* ordered Zr₀.₂₅Ti₀.₇₅N (Pm3̄m, #221), +2% uniaxial strain along [001], other dimensions held: GFN1-xTB (tight binding) energy difference ΔE with respect to the unstrained lattice 5.119 meV/atom, axial stress under uniaxial loading (tensile positive) 7.395 GPa
* PtCoAl4 (I422): DFT (PBE) volume 15.3 Å³ per atom
* In₆PAs₅ (P3m1, #156): r2SCAN meta-GGA volume 28.0 Å³ per atom
* ordered W₀.₃₇₅Mo₀.₆₂₅N (C2/m, #12): r2SCAN meta-GGA distance from tungsten to the closest atom in its first coordination shell 2.153 Å, first-shell W bond distance (max.) 2.191 Å
* ordered Sc₀.₇₅Al₀.₂₅N (P4/mmm, #123): PBE0 calculated band gap 1.84 eV
* HgPbS₂ (R3̄m, #166): DFT (PBE) (remark: doubtful: so small a gap may close between the k-points) calculated band gap 0.09 eV
* Pb₃Sn₃Si₂ (P3m1, #156), -1% uniaxial strain along [1-100]: HSE06 hybrid DFT (remark: doubtful: the step to a band edge, which was taken from another method's bands, may not hold here) calculated band gap 0.00 eV
* strontium titanate (P4mm, #99): rigid-ion Morse (force field) (remark: doubtful) lowest ω_opt(Γ) (< 0 if imaginary) 169.3 1/cm
* Al₄TeSe₂S, 2D sheet, +6% biaxial strain in its plane: DFT (PBE) (remark: doubtful) ionization potential 5.56 eV
* Zn₅CdS₃Se₃ (Cm, #8), +1.5% biaxial strain in the (100) plane: DFT-LDA electron effective mass m* 0.12 m_0
* Zr3Ag3Hg2 (Pmm2): DFT (PBE) density of states within about 0.2 eV of the Fermi energy 0.617 states/eV per atom
* ScZnInO4 (R3m): r2SCANh calculated band gap 3.18 eV
* WMo2 (Fmmm), -2% uniaxial strain along [001]: EAM (force field) energy difference ΔE with respect to the unstrained lattice 6.873 meV/atom, axial stress under uniaxial loading (tensile positive) -6.944 GPa
* AlGaSc₂O₆ (Cm, #8), -1% uniaxial strain along [010]: r2SCAN+D3(BJ)-ATM energy difference ΔE with respect to the unstrained lattice 1.049 meV/atom, axial stress under uniaxial loading (tensile positive) -3.101 GPa
* Pt₂Co₂GeSi₃ (Pm, #6): DFT (PBEsol) ρ_calc 10.30 g/cm3, average nearest-neighbour interatomic distance 2.300 Å, unit-cell parameter a 5.297 Å, b lattice parameter 3.392 Å, lattice parameter c 5.969 Å, β (conventional cell) 90.56 °
* brookite titanium dioxide (Pbca, #61), -1.6% biaxial strain in the (010) plane: DFT (PBEsol) first-shell O bond distance (max.) 2.047 Å, out-of-plane strain ε⊥ for the (010) orientation 1.819 %